- unsupported ultrathin film of rutile-phase TiO2 (P42/mnm) consisting of 6 cation planes parallel to (101), 2×1 cell, with 1 × (O replaced by 2 Cl) on each face per 50 Å² cell: LDA on r2SCAN+rVV10 geometries (remark: not checked against measurements; these methods wrongly put other TiO2 phases below rutile) energy of formation from bulk rutile (P42/mnm), free HCl and free H2O at 0 K 221.2 meV per cation